First-principles data

Crystal  Space group  Functional  Remark  Result
Fe2Ni  Fm-3m, cubic  PBEsol  -  volume 13 Å³ per atom
NbTa3N4  C2/m, monoclinic  SCAN  doubtful: it includes the strain energy of another functional's geometry  energy of formation -1.2 eV per atom